## Ir1 La4 Ru1 (space group Cmmm)
DFT-r2SCAN results
unscreened Drude ħω_p: 2.60 eV
smallest principal value of unscreened ħω_p: 2.40 eV
lowest plasmon frequency: 10.86 eV
−ε1/ε2 at 633 nm: 0.15
solar absorptance at zero transmittance: 45 %
daylight transmittance of a 10 nm film: 28 %

## Co1 Ru1 Si1 Ti1 (space group F-43m)
r²SCAN+SOC results
Co orbital moment for magnetization along the c axis: 0.031 μB
orbital moment per Co atom (M ∥ a): 0.029 μB